Computed values

phosphosilicate glass with one P to eight Si (modelled as Si32P4O74), reaction P=O + HCl → P(Cl)-OH of one molecule with one P=O bond, at one 1.45 Å bond picked as typical, with the attacked P bonded to O at 1.45, O at 1.57, O at 1.57 and O at 1.58 Å, and the double bond's O to 1 P by rev-vdW-DF2 on r2SCAN+rVV10 geometries (remark: not checked against measurements; the glass is a bond-switching model) => reactant complex energy with respect to the isolated molecule and the empty glass -0.09 eV
a-GeSe, reaction Ge-Ge + H2 → Ge-H + H-Ge of one molecule with one Ge-Ge bond, at one 2.5 Å bond picked for a low product, with the attacked Ge bonded to 3 Se and 1 Ge, and the leaving Ge to 4 Ge at angles of 82°, 107° and 112° to the bond by r2SCAN+rVV10 (remark: not checked against measurements; a learned potential made the glass) => reactant complex energy with respect to the isolated molecule and the empty glass 0.39 eV
a-Ta2O5, reaction Ta-O + CH3OH → Ta-OCH3 + H-O of one molecule with one Ta-O bond, for cleavage of one 1.97 Å bond chosen for its low transition- and final-state energies, with attack on Ta bound to 6 O and the leaving O bridging 2 Ta at 171° by PBE0-D3(BJ) on r2SCAN+rVV10 geometries (remark: not checked against measurements; a learned potential made the glass; other bonds change too; the search is unsure in glasses with a metal) => reactant complex energy with respect to the isolated molecule and the empty glass -0.21 eV
a-SiC:H with 42 at.% H (modeled as Si40C44H60), reaction Si-H + H2S → Si-SH + H2 of one molecule with one Si-H bond, scissile bond 1.49 Å, one site picked for a low-lying TS, Si reaction center bound to 1 H and 3 C, departing H bound to 1 Si by PBE0-D3(BJ) on r2SCAN+rVV10 geometries (remark: not checked against measurements; the glass is a bond-switching model) => reactant complex energy with respect to the isolated molecule and the empty glass -0.13 eV
a-MgSiO3, reaction Mg-O + H2 → Mg-H + H-O of one molecule with one Mg-O bond, at one 2.01 Å bond chosen for a low-lying TS, where the attacked Mg has 4 O neighbors and the leaving O has 1 Si and 3 Mg, at 88°, 91° and 122° to the bond by PBE0-D3(BJ) on r2SCAN+rVV10 geometries (remark: not checked against measurements; a learned potential made the glass; the search is unsure in glasses with a metal; includes a lasting rearrangement of the glass) => reactant complex energy with respect to the isolated molecule and the empty glass 0.30 eV
silicon-rich hydrogenated amorphous silicon nitride (SiN:H) with 13% H (modelled as Si52N56H16), reaction Si-Si + NH3 → Si-NH2 + H-Si of one molecule with one Si-Si bond, at one 2.6 Å bond picked for a low transition state, with the attacked Si bonded to 2 N and 2 Si, and the leaving Si to 1 N and 3 Si at angles of 109°, 112° and 126° to the bond by r2SCAN on r2SCAN+rVV10 geometries (remark: not checked against measurements; the glass is a bond-switching model) => reactant complex energy with respect to the isolated molecule and the empty glass -0.33 eV
densified non-crystalline SiO2, reaction Si-O + HCl → Si-Cl + H-O of one molecule with one Si-O bond, for one representative 1.62 Å Si–O bond, attacked Si coordinated by 4 O, leaving O by 2 Si, Si–O–Si angle 139° by rev-vdW-DF2 on r2SCAN+rVV10 geometries (remark: not checked against measurements; the glass is a bond-switching model) => reactant complex energy with respect to the isolated molecule and the empty glass 0.84 eV
OH-containing amorphous SiO2 (OH/Si molar ratio 1/6, cell composition Si36O75H6), reaction Si-O + HBr → Si-Br + H-O of one molecule with one Si-O bond, for one representative 1.61 Å Si–O bond, attacked Si coordinated by 4 O, leaving O by 2 Si, Si–O–Si angle 156° by PBE0-D3(BJ) on r2SCAN+rVV10 geometries (remark: not checked against measurements; the glass is a bond-switching model) => reactant complex energy with respect to the isolated molecule and the empty glass -0.07 eV